Simulation summary

r2SCAN with semicore states run on low-density amorphous InGaZnO4 (5.53 g/cm³), Zn atom (bonded to 4 O at 1.92 to 2.09 Å), defect-free quenched configuration #3 (remark: such values missed their lab check; a learned potential made the glass) finished: C_Q(⁶⁷Zn) = 23.9 MHz
r²SCAN run on a-InZnO (In:Zn = 2:1), Zn atom (bonded to 4 O; to 5 O without the defect; 3.92 Å from the defect) at an O vacancy (charge +2; the missing O was bonded to 3 In; nearest metals In at 2.1 Å, In at 2.6 Å, In at 3.4 Å, In at 3.5 Å and In at 3.5 Å) (remark: such values missed their lab check; a learned potential made the glass) finished: C_Q(⁶⁷Zn) = 14.9 MHz, quadrupolar asymmetry parameter ηQ = 0.10
HSE06 on r2SCAN geometries run on amorphous In-Ga-Zn oxide (In:Ga:Zn = 1:1:4), Zn atom (bonded to 4 O; 2.53 Å from the defect) at an O vacancy holding two H (charge +2; as one H on metal and a hydroxyl; the missing O was bonded to 1 In and 3 Zn; nearest metals Zn at 1.9 Å, Zn at 2.0 Å, Zn at 2.4 Å, In at 2.6 Å and Ga at 3.1 Å) (remark: such values missed their lab check; a learned potential made the glass) finished: C_Q(⁶⁷Zn) = -32.5 MHz
r²SCAN run on amorphous Ga-Zn oxide (Ga:Zn = 1:1), Zn atom (bonded to 4 O at 1.98 to 2.09 Å), defect-free, quenched sample 1 (remark: such values missed their lab check; a learned potential made the glass) finished: C_Q(⁶⁷Zn) = 7.2 MHz, quadrupolar asymmetry parameter ηQ = 0.13
HSE06 on r2SCAN geometries run on amorphous multicomponent oxide with In, Ga and Zn cations in a mole ratio of 2:1:1, Zn atom (bonded to 4 O at 1.89 to 2.05 Å), defect-free quenched configuration #7 (remark: such values missed their lab check; a learned potential made the glass) finished: C_Q(⁶⁷Zn) = 24.8 MHz
LAK on r2SCAN geometries run on amorphous multicomponent oxide with In, Ga and Zn cations in a mole ratio of 4:1:1, Zn atom (bonded to 4 O at 1.89 to 2.08 Å), defect-free quenched configuration #3 (remark: such values missed their lab check; a learned potential made the glass) finished: C_Q(⁶⁷Zn) = 34.7 MHz
r²SCAN run on amorphous multicomponent oxide with In, Ga and Zn cations in a mole ratio of 3:1:2, Zn atom (bonded to 5 O; 3.41 Å from the defect) at interstitial H (charge -1; as a hydroxyl; nearest metals Zn at 2.3 Å, Zn at 2.5 Å, In at 2.6 Å, In at 2.6 Å and In at 2.9 Å) (remark: such values missed their lab check; a learned potential made the glass; it may ionize in a larger cell; metals trap two of the electrons, and in HSE06 such forms are almost never as stable as charge +1) finished: C_Q(⁶⁷Zn) = -22.6 MHz, quadrupolar asymmetry parameter ηQ = 0.46
HSE06 on r2SCAN geometries run on amorphous multicomponent oxide with In, Ga and Zn cations in a mole ratio of 2:1:2, Zn atom (bonded to 4 O; 3.29 Å from the defect) at an O vacancy (charge +2; the missing O was bonded to 1 In and 2 Ga; nearest metals Ga at 2.6 Å, In at 2.7 Å, Ga at 2.8 Å, Zn at 3.3 Å and Ga at 3.3 Å) (remark: such values missed their lab check; a learned potential made the glass; the sign means little, as η is near 1) finished: C_Q(⁶⁷Zn) = -20.2 MHz